Simulation summary

orthorhombic Cd₃STe₂ (Imm2, no. 44)
functional: LAK
ΔHf: -0.71 eV per atom

hexagonal V₃CoN₂ (P6₃/mmc, no. 194), lattice fixed to that of V₃ZnN₂
functional: PBEsol
magnetization M: 0.19 μ_B/atom

Ta3Al (P4/mmm)
functional: optB88-vdW
average volume per atom: 17.6 A^3/atom

HgGeSe (Pmn21), +3.6% biaxial strain in the (001) plane, other dimensions held
functional: PBEsol
mean in-plane stress σ∥ (positive = tensile): 1.814 GPa

monoclinic NiAgSn₂ (P2₁/m, no. 11), -4.5% uniaxial strain parallel to [010]
functional: HSE06
average volume per atom: 19.4 A^3/atom

tetragonal Zr₂FeIr (P4/mmm, no. 123), 120° spin-spiral state
functional: LDA
magnetization M: 0.00 μ_B/atom

monoclinic Sr₂Al₃GaSe₈ (Pm, no. 6), lattice fixed to that of Ba₂Al₃GaSe₈
functional: N12
calculated band gap: 2.76 eV

monoclinic GaAlBP₃ (Cm, no. 8)
functional: HSE03
calculated band gap: 1.39 eV

orthorhombic RbAg₃I₆ (Cmmm, no. 65), P = 6 GPa
functional: HSE06
calculated band gap: 0.00 eV

Pb2Sn4Zn2SeS7 (P1)
functional: PBEsol
average volume per atom: 24.1 A^3/atom

tetragonal TaNb₅Ir₂ (P4̄m2, no. 115)
functional: SevenNet-l3i5 (machine-learned potential)
G_VRH: 43.64 GPa
Young's modulus E in the Hill approximation: 123.2 GPa
c11: 304.3 GPa
c12: 196.9 GPa
c13: 195.1 GPa
c33: 290.6 GPa

β-Zn2V2O7 (C2/m), +1.8% shear strain between [010] and [100]
functional: HSE06
average nearest-neighbor distance: 1.747 Å
minimum first-shell distance around O: 1.657 Å
maximum first-shell bond length around oxygen: 1.741 Å